DFT (PBEsol) predicts that the Zn_i defect in GaSb (uncharged) (remark: from a small supercell, whose images affect the defect strongly; the host's gap nearly or wholly closes in this functional) has a Zn self-force constant (same in all directions) of 3.0 eV/Å². RPBE on r²SCAN geometries predicts that an Pt atom inserted into amorphous Ta50N32O18 (starting positions at the largest voids, after relaxation, mean over sites) (remark: not checked against measurements; a learned potential made the glass; the glass settled further at some sites) has a dissolution energy relative to bulk Pt of 0.56 eV. DD-PBE0 on HSE06 geometries predicts that the Ag_Al defect in α-Al2O3 (charge -1, spin 1/2, about C1 symmetry, nucleus: O with 3 Al at 1.83 to 1.97 Å and 1 Ag at 2.17 Å, 2.17 Å from the atom with the most spin) has a ¹⁷O A_iso of -61.0 MHz, an anisotropic ¹⁷O hyperfine coupling constant b (A∥ = a + 2b) of -23.0 MHz, a ¹⁷O CQ of 2.29 MHz and an integrated spin magnetization in the atom's Voronoi volume of 0.129 electrons. DFT (PBEsol) predicts that migration of the Ga_Ag–v_Ag pair in Ag (path: the lowest for long-range travel) (remark: this method missed its lab check) has a ΔP_min, lowest principal value of the transition-state elastic dipole tensor less the orientational average of the ground-state one (P > 0 for expansion) of -0.4 eV, a ΔP2 (ΔP1 ≤ ΔP2 ≤ ΔP3), principal values of the saddle-point elastic dipole minus the orientation-averaged ground-state dipole, positive = expansive of 0.5 eV and a highest principal value of the activation elastic dipole tensor (saddle point minus orientation-averaged ground state, positive for expansion) of 5.0 eV. DFT (PBEsol) predicts that the band of the rock of NH2 bonded to Si (the higher in wavenumber of 2 such; one mode per cell) at the reacting site after the step N-H* + Hf(NMe2)4 → N-Hf(NMe2)3* + HNMe2 on β-Si3N4(10-10) surface terminated with 4.5 NH2 and 4.5 NH per nm² (in-plane cell area of 1.3 nm²) (remark: not checked against measurements; the product may have lower forms; rough, from few k-points) has an integrated IR absorption intensity per cell, summed over both in-plane polarisations of 170 km/mol. r²SCAN on HSE06 geometries predicts that a nearest-neighbor Ge_La–Ge_La pair in hexagonal La2O3 (charge +1, spin 1/2, about C1 symmetry, nucleus: O with 5 La at 2.42 to 2.82 Å, 3.31 Å from the atom with the most spin, mean of 2 alike) (remark: this charge is never the stable one) has a ¹⁷O CQ of 1.08 MHz and an integrated spin magnetization in the atom's Voronoi volume of 0.032 electrons. LDA on r²SCAN+rVV10 geometries gives an unsupported (0001) nanosheet of 6 cation layers taken from the wurtzite polymorph of GaN (P6_3mc) (2×2 in-plane supercell, A = 35 Å², 1 OH⁻ added to the positive termination and an equal number of H⁺ to the negative one) (remark: not checked against measurements; unsure, as the film's gap is nearly or fully closed in r2SCAN+rVV10; without spin, though a triplet is lower in r2SCAN+rVV10; includes the effect of the field from its faces' net charge; it may have no barrier to the lower form; only metastable) a surface excess energy per unit area relative to the parent crystal and gaseous H2O at 0 K, averaged over both sides of 2.109 J m-2, a 0 K formation energy E_form relative to wurtzite bulk (P63mc) and H2O(g) of 385.4 meV per cation and an energy of reaction of the pristine film with H2O, per charge pair formed on its faces (negative if exothermic) of -4.885 eV. ωB97X-D3(BJ) gives the gas-phase insertion NbH3Cp2 + SiCl2 → NbH2(SiHCl2)Cp2 a Hirshfeld atomic charge q(Nb) in the product of 0.40 e and a Hirshfeld atomic charge q(Si) in the product of 0.15 e. DFT (r2SCAN) gives the 7 In atoms in amorphous In-Ga-Zn oxide (In:Ga:Zn = 1:3:6) (defect-free, quenched sample 8) (remark: not checked against measurements; a learned potential made the glass) an initial-state ΔBE(In 1s), avg. of the 6 atoms bonded to 5 O vs. avg. of all In of 0.07 eV. HSE06 on r²SCAN geometries predicts that an In atom (bonded to 6 O; 3.74 Å from the defect) at interstitial H (charge -1; as H on metal; nearest metals Ga at 1.7 Å, In at 1.9 Å, Ga at 3.0 Å, In at 3.2 Å and In at 3.4 Å) in amorphous ternary oxide containing indium and gallium in a mole ratio of 2 to 1 (remark: such values missed their lab check, which had only other elements; a learned potential made the glass; the structure isn't a minimum in HSE06; usually not the lowest form at this charge; the sign means little, as η is near 1) has a ¹¹⁵In C_Q of -240 MHz. PBEsol on HSE06 geometries predicts that interstitial H (charge +1; 0.9 Å into the amorphous SiO2 from the interface; nearest its centre are H at 0.0 Å, O at 1.0 Å and O at 1.7 Å) in a stack of amorphous SiO2 with an amorphous HfO2 overlayer (remark: atoms' shifts narrowly missed their lab check; one small model of the interface) has a defect-induced O 1s core-level binding energy shift (initial-state approximation, single atom at 3.5 Å from the defect centre, lower-valued of 2 groups there) of 0.40 eV, a defect-induced initial-state O 1s binding-energy shift for one atom 3.5 Å from the defect center (higher-valued of 2 site types at that distance) of 0.51 eV and an initial-state O 1s binding energy shift due to the defect, for a single atom 3.6 Å from the defect centre of 0.29 eV. PW6B95-D3(BJ)//ωB97X-D3(BJ) predicts that the product complex of the gas-phase ligand exchange WO(C2H5)F3 + Zn(C2H5)2 → WO(C2H5)2F2 + Zn(C2H5)F (singlet) (remark: not checked against measurements) has a relative enthalpy ΔH at 298 K (isolated reactants taken as zero) of -75.4 kJ mol⁻¹.